PBEsol predicts that cubic Ca4S3Se (#221) has a volume of 23.1 Å³/atom.
PBEsol+D3 gives tetragonal AgAuAl2S4 (#82) a volume of 20.3 Å³/atom.